Formula, Symmetry, Case, Functional, Remark, Result, experiment
TiSiC2, Pmc2_1, "Sc_Ti, 1 out of 8", HSE, doubtful: it includes the strain energy of another functional's geometry, ΔE_sub 1.2 eV, -
Hf4C2SiGe, P-6m2, "neutral Ge_C, 32-atom simulation cell", GGA-PBEsol, -, density of electronic states g(E) within roughly 0.4 eV on either side of the Fermi level 0.342 states/eV per atom, -
K2RbAg3O6, P2/m, -, r²SCAN-L, -, effective mass of electrons 0.80 m0, -
SrCa5Mg4, P4/mmm, -, r²SCAN+SOC, doubtful: it includes the strain energy of another functional's geometry, formation energy from the elements -0.1 eV per atom, -
rubidium hexafluoroscandate (Rb3ScF6), Fm-3m, -, r²SCAN, -, mean atomic volume 20 Å³ per atom, -
LaY5Bi6, C2/m, "(010) surface, 20.0 Å film", optB88-vdW, -, density of electronic states g(E) within roughly 0.2 eV on either side of the Fermi level 0.244 states/eV per atom, -
scandium sesquiselenide (Sc2Se3), R-3m, "two-dimensional crystal, thickness 1 layer", rVV10, -, cleavage energy E_cl 0.4 J m-2, -
HfRh2Ga, I4/mmm, "Pt_Rh, 1 out of 16", HSE, -, density of electronic states g(E) within roughly 0.4 eV on either side of the Fermi level 0.226 states/eV per atom, -
Ti5Nb2, C2/c, "(001) surface, slab thickness = 13.4 Å", GGA-PBEsol, -, density of electronic states g(E) within roughly 0.2 eV on either side of the Fermi level 1.444 states/eV per atom, -
BaAlSiF, P4/nmm, -, LDA, -, calculated energy band gap 0.0 eV, -
Fe5Pd7, C2/m, "(100) surface, slab thickness = 13.2 Å", r²SCAN, -, calculated energy band gap 0.0 eV, -
BaMg2P2, I4/mmm, "Si substituting for P, 1 in 18", WC, -, calculated E_LUMO − E_HOMO 0.000 eV, -
AlB2, P6/mmm, "Sn substituting for Al, 1 in 8", GGA-PBEsol, -, ΔE_sub 3.4 eV, -
Mn4LiCo7Si4, Immm, close dopant pair, r²SCAN, -, density of electronic states g(E) within roughly 0.4 eV on either side of the Fermi level 0.331 states/eV per atom; spin polarization near E_F 50.55 %; M_tot per cell 38.71 μ_B; largest single-site spin moment (m_max) 3.363 μ_B; energy change ΔE on forming the pair from isolated defects -0.139 eV, -
V2WCr3, Cmmm, "(100) surface, slab thickness = 6.2 Å", rMS-RPBEl, doubtful: it includes the strain energy of another functional's geometry, surface energy 3.4 J m-2, -
Nb2IrSi2, P4/mbm, "(100) surface, 12.2 Å film", r²SCAN, -, density of electronic states g(E) within roughly 0.2 eV on either side of the Fermi level 0.570 states/eV per atom, -
Ta2Co3Si, P63/mmc, -, GGA-PBEsol, -, mean atomic volume 12 Å³ per atom, -
Al3N2P, I-4m2, -, HSE, -, calculated widest DOS gap near the Fermi level E_F 0.907 eV; calculated E_LUMO − E_HOMO 0.907 eV, -
Mn2Al5Cd7, C2, -, PET-OMat-S (machine-learned potential), -, mean atomic volume 19 Å³ per atom, -
CaPtAl, P4/nmm, "(100) surface, 4.2 Å film", GGA-PBEsol, doubtful, density of electronic states g(E) within roughly 0.2 eV on either side of the Fermi level 0.594 states/eV per atom, -
B1 zirconium(III) nitride, -, -, SCAN, -, calculated energy band gap 0.0 eV, "band gap 0 eV (NaCl type, a metal, no gap)"
Sb6S4Se2Te3, -, "neutral S_Se (3-fold site) in a sheet, 30-atom simulation cell", HSE, doubtful, E_vac − E_CBM 4.3 eV, -
Sc2IrCrO8, Cmmm, -, LDA, -, density of electronic states g(E) within roughly 0.4 eV on either side of the Fermi level 0.536 states/eV per atom; spin polarization near E_F 20.04 %; largest single-site spin moment (m_max) 1.341 μ_B, -
LaCuNiGe2, P4/nmm, "(100) surface, 8.4 Å film", r²SCAN, -, density of electronic states g(E) within roughly 0.2 eV on either side of the Fermi level 0.583 states/eV per atom, -
BaAgGaGe2, I-4m2, -, LDA, -, density of electronic states g(E) within roughly 0.2 eV on either side of the Fermi level 0.275 states/eV per atom, -
Ti3Co2, P4/mmm, "(110) surface, slab thickness = 4.2 Å", GGA-PBEsol, -, surface energy 1.9 J m-2, -
LiAgCl2, I-42d, "S_Cl, 1 out of 16", r²SCAN, -, c 11.00 Å; mean distance between the dopant and its 4 nearest neighbours 2.382 Å; relative variation of the volume per atom -1.167 %, -
VRu2Si, P42/mmc, -, GGA-PBEsol, -, density of electronic states g(E) within roughly 0.4 eV on either side of the Fermi level 0.792 states/eV per atom; spin polarization near E_F 14.36 %; largest single-site spin moment (m_max) 0.450 μ_B, -
Ni2GaGe2, Pmmn, -, OFR2, -, calculated energy band gap 0.0 eV, -
trirutile zinc tantalate, -, "Mo_Zn, 1 out of 4", PBEsol+DMFT, -, highest long-lived on-site d-electron moment in the paramagnetic (PM) phase 1.888 μ_B; maximum equal-time d-shell moment 2.210 μ_B, -
CsAgBr2, P4/nmm, "(001) surface, 10.1 Å film", MS-B86bl, -, ionisation energy 4.9 eV, -
Ti6CuAl, P-6m2, -, rVV10, -, density of electronic states g(E) within roughly 0.4 eV on either side of the Fermi level 1.319 states/eV per atom, -